compound, symmetry, case, theory, remark, result
h-BN, -, "complex formed by an aluminum atom occupying a boron lattice site and nitrogen on the boron site, at the measured lattice, charge +1, spin 1/2, about C1 symmetry, nucleus: N with 1 N at 1.34 Å, 1 B at 1.46 Å and 1 Al at 1.80 Å, 1.34 Å from the atom with the most spin", DFT-HSE06, -, smallest-magnitude principal value of the ¹⁴N hyperfine tensor -3.74 MHz; principal component of A(¹⁴N) with the second-largest magnitude -4.39 MHz; principal ¹⁴N hyperfine coupling constant of largest magnitude 20.5 MHz; core polarisation term of the ¹⁴N isotropic HFCC -7.06 MHz
α-cristobalite SiO2(101) with 4.9 single silanols per nm², -, "band of the rock of CH2 bonded to C and O (mixed with the O-C stretch of CH2 bonded to C and O; the 2nd highest in wavenumber of 3 such; one mode per cell) at the reacting site after the step O-HfCl3* + glycol → O-HfCl2(OCH2CH2OH)* + HCl (earlier: HfCl4 binds at O-H and loses Cl as HCl), 1.6 nm² cell", DFT-PBEsol, "not checked against measurements; another conformer than in r2SCAN+rVV10; the product may have lower forms; rough, from few k-points", in-plane infrared intensity Ix + Iy per cell 18 km/mol
otherwise Cl-covered Ge(001)-2×1, -, "reaction C2H2(g) → C2H2* (addition to dangling bonds; one C atom bonds to each site) at the two atoms of one dimer (bare Ge and bare Ge), 2.56 nm² cell", r2SCAN+rVV10, this method missed its lab check on barriers, activation barrier relative to the adsorbed state 0.26 eV; ETS − E(separated reactants) -0.63 eV; reverse activation energy 1.63 eV
gas-phase dissociative electron attachment e⁻ + As(NEtMe)2(OH) → As(NEtMe)2⁻ + OH, -, -, B2GP-PLYP-D3(BJ)//ωB97X-D3(BJ), not checked against measurements, thermochemical threshold at 0 K 2.84 eV
Si-I, -, "complex formed by substitutional antimony and a silicon interstitial, net spin moment of 0 μB for the +1 charge state and 1 μB for the 0, metastable (not ground-state) structure at +1 and 0", HSE06 + one-dimensional multiphonon theory, "from an extrapolated curve; other routes probably dominate; such values missed their lab check badly, and real capture can be far faster", "direct multiphonon electron capture cross-section at 300 K, charge state +1 2e-14 cm²; direct multiphonon electron capture cross-section at 150 K, charge state +1 8.4e-15 cm²; direct multiphonon electron capture cross-section at 450 K, charge state +1 3.2e-14 cm²; direct multiphonon rate coefficient for electron capture at T = 300 K into the defect with initial charge q = +1 4.2e-07 cm³/s; Ea of the electron capture cross section around 300 K, defect initially in charge state +1 0.03 eV"
Ta2AlC (tantalum aluminum carbide), P63/mmc, "N trapped at a vacancy of C, N in 6-fold Ta coordination", DFT-r2SCAN, "rough, from a coarse k-mesh", Ω_rel -2.5 Å^3
bare Ru(0001), -, "C atom (in C6H6N; bonded to H and 2 C, and to Ru of the surface; C-C 1.43 to 1.44 Å, C-surface Ru 2.49 Å; one of 2 alike) of the adsorbed product of the step aniline → NHPh* + H* (aniline dissociates at a bond to H), coverage 0.99 per nm²", RPBE ΔSCF on r2SCAN+rVV10 geometries, not checked against measurements; the product may have lower forms, "core-level C 1s binding-energy shift (relative to C bonded to H and 2 C in gaseous aniline, C-C 1.39 to 1.40 Å, after adding the adsorbate-free surface's work function) -0.40 eV"
interstitial O in amorphous InGaZnO4 of low density (4.75 g/cm³), -, "at a site where it rests at charge 0 as a peroxide ion, with O bonded to Ga at 1.90 Å, In at 2.28 Å, and O bonded to Zn at 2.15 Å, In at 2.25 Å, In at 2.26 Å, Fermi level at the conduction band minimum, against ½O2", DFT-r2SCAN, "a learned potential made the glass; not checked against measurements, and a related check on crystals missed; a single hole may be bound too weakly; one site in one model; includes a lasting rearrangement of the glass; a lower form of another sort isn't counted", charged-state formation energy (q = -1) -0.28 eV
the gas-phase dissociative ionization e⁻ + Si(OH)2(OEt)2 → Si(OH)2(OEt) + OEt⁺ (rearranged) + 2 e⁻, -, -, CCSD(T)//ωB97X-D3(BJ), not checked against measurements, thermochemical threshold at 0 K 11.72 eV
clean (10-10)-oriented AlN surface, -, "C atom (bonded to 3 H and N; one of 4 alike) of intact adsorbed Hf(NEtMe)4, surface coverage 0.59 nm⁻²", HSE06 ΔSCF on r2SCAN+rVV10 geometries, "its lab check passed, but had no case like this; partly dissociated, with a bond stretched by over 18%; at best metastable, as a reacted form is lower", "C 1s core ionization energy (relative to the vacuum level of the surface with no adsorbate, calibrated using one experimental peak) 290.30 eV"
monoclinic HfO2, P21/c, "La on Hf's site next to La on Hf's site, charge -1, spin 1/2, about C1 symmetry, nucleus: O with 2 Hf at 2.08 to 2.12 Å and 2 La at 2.38 to 2.39 Å, 2.52 Å from the atom with the most spin", DFT-HSE06, this charge is never the stable one, smallest-magnitude principal value of the ¹⁷O hyperfine tensor 1.79 MHz; ¹⁷O principal hyperfine coupling constant (middle by magnitude) 1.91 MHz; largest-magnitude principal value of the ¹⁷O hyperfine tensor -22.3 MHz; core-polarisation term of the isotropic ¹⁷O HFCC 6.56 MHz
ordered Mg0.75Cd0.25Te, P-43m, "phosphorus in an interstitial position, chemically ordered alloy", r2SCAN+rVV10, -, "nearest-neighbour P–Cd distance, charge state +1 2.50 angstrom; nearest-neighbour P–Te distance, charge state 0 2.43 angstrom; nearest-neighbour P–Cd distance, charge state -1 2.48 angstrom"
V_O containing one H in a-SnO2, -, average over 8 sites with 3 Sn around the site, DFT-HSE06, "a learned potential made the glass; not checked against measurements; leaves out levels buried in the valence band; some of its traps are shallow in r2SCAN, and may ionise in a larger cell", "occupied KS defect level relative to the CBM, charge state -1 -0.65 eV"
rock-salt MgO, -, "complex formed by a gallium atom occupying a magnesium lattice site and a titanium atom occupying a magnesium lattice site, charge -1, spin 1, about C2v symmetry, nucleus: Ga with 6 O at 2.18 to 2.43 Å, part of the defect, 2.74 Å from the atom with the most spin", DD-PBE0 on HSE06 geometries, the isotropic part lacks core polarization, "Fermi contact term for ⁶⁹Ga -346 MHz; b(⁶⁹Ga) (axial hf term, A∥ = a + 2b) 2.68 MHz"
zinc-blende ZnS, -, "gold in an interstitial position, optimal growth conditions for doping, Au at 0 eV on a chemical-potential scale where the pure element is 0", r2SCAN with HSE06 band edges, a lower state may be missing; not checked against measurements, formation energy in the +1 charge state with the Fermi level at the valence band maximum 0.93 eV; formation energy in the -1 charge state with the Fermi level at the valence band maximum 6.87 eV; E_form (EF at midgap) 2.61 eV
Sn-doped polar orthorhombic ZrO2 (Pca2₁) with Sn on 6.25% of cation sites, -, "(001) film with εxx = εyy = +2% in the film plane, one Zr30Sn2O64 SQS supercell, homogeneous reversal, former spacer layers carrying the polarization afterwards and former polar layers acting as spacers", DFT-r2SCAN, the same calculation in r2SCAN+rVV10 missed its lab check; real films switch at far lower fields, "intrinsic coercive field from the maximum slope of the switching path, forward 23.8 MV/cm; intrinsic coercive field from max. dE/dP along the path, backward switching 29.7 MV/cm"
amorphous Ga2O3, -, "O atom (bonded to 3 Ga; 3.01 Å from the defect) at interstitial H (charge -1; as H on metal; nearest metals Ga at 1.6 Å, Ga at 2.8 Å, Ga at 2.9 Å, Ga at 3.0 Å and Ga at 3.2 Å)", DFT-r2SCAN, "not checked against measurements; a learned potential made the glass; usually not the lowest form at this charge; without the cell's charged background, about 0.2 eV higher per unit of positive charge; with the core hole its sign may differ", initial-state O 1s binding energy relative to the average for oxygen in the defect-free film 0.27 eV; initial-state O 1s core-level binding energy shift relative to the same atom in the defect-free structure -0.11 eV
transition structure for gas-phase silyl-group transfer between VCl4 and SiH4 to form V(SiH3)Cl3 and HCl, -, reaction path with 2S+1 = 2, ωB97X-D3(BJ), -, breaking V–Cl bond length 2.42 angstrom; Mayer bond order (MBO) of the V–Cl bond being broken 0.67; breaking H–Si bond length 1.87 angstrom; Mayer bond order (MBO) of the H–Si bond being broken 0.22; incipient V–Si bond distance 2.67 angstrom; MBO of the forming V–Si bond 0.66
4H-SiC, P63mc, "complex formed by carbon on the silicon site and a chlorine atom occupying a carbon lattice site, 4H polytype, charge 0, spin 1/2, on the hexagonal site of C and the quasi-cubic site of Si, about Cs symmetry, nucleus: Si with 3 C at 1.83 Å, 1 Cl at 2.51 Å and 2 Si at 2.64 to 2.65 Å, with the most spin", DFT-HSE06, the isotropic part lacks core polarization, isotropic hyperfine constant a(²⁹Si) -129 MHz; ²⁹Si anisotropic HFCC A_aniso (A∥ = A_iso + 2A_aniso) -46.3 MHz
Pmc21 MgZnO2 doped with 1.3×10^21 cm^-3 Sb on Mg sites (6.25% substitution), -, "ordered alloy host, neutral dopants in a periodic supercell, lattice fixed at undoped r2SCAN values, Cs site, without spin-orbit coupling", LAK on r2SCAN geometries, "not checked against measurements; another form is close in energy, and other methods may prefer it", "EF relative to the CB edge (undoped host, rigid bands, equal number of added electrons) 1.084 eV; g(EF) of the undoped host in the rigid-band model at equal electron concentration 2.3e+21 per eV per cm³"
pristine (110) facet of Nb, -, "ordered monolayer of the thiol C12H26S (R-SH → RS* + ½ H2, R = dodecyl), 5.21 molecules/nm², 2 per cell", r2SCAN+rVV10 on rev-vdW-DF2 geometries, this kind of calculation missed its lab check; such changes were mostly too negative, work-function modification Δϕ due to the coating -2.46 eV
Ir, Fm-3m, "Mn-N pair (Mn on Ir's site and interstitial N), cell with 108 lattice sites, defect–defect distance 4.22 Å, 1 bridging host atom, N 4-fold coordinated to Ir", DFT-r2SCAN, -, shortest nitrogen-iridium distance 1.91 angstrom
a-InGaZnO (In:Ga:Zn = 2:1:1), -, "In atom (bonded to 6 O at 2.12 to 2.34 Å), defect-free, melt-quenched sample 8", HSE06 on r2SCAN geometries, "such values missed their lab check, which had only other elements; a learned potential made the glass", QCC C_Q for In-115 213 MHz
subsurface interstitial C under the Si-terminated MnP-type RhSi(011) surface, -, "axes b < a < c, 1.3 C atoms/nm², most stable site up to 2.15 Å deep", rev-vdW-DF2, -, maximal displacement magnitude among host atoms 0.95 angstrom; host strain energy E_strain 2.21 eV